Calculated properties

We ran r²SCAN on KVO<sub>2</sub>(IO<sub>3</sub>)<sub>2</sub>·H<sub>2</sub>O (P2<sub>1</sub>2<sub>1</sub>2<sub>1</sub>) and found that its elastic constant C<sub>11</sub> is 31.0 GPa, its elastic constant C<sub>12</sub> is 22.8 GPa, its elastic constant C<sub>13</sub> is 16.4 GPa, its elastic constant C<sub>22</sub> is 48.4 GPa, its elastic constant C<sub>23</sub> is 14.2 GPa and its elastic constant C<sub>33</sub> is 48.7 GPa.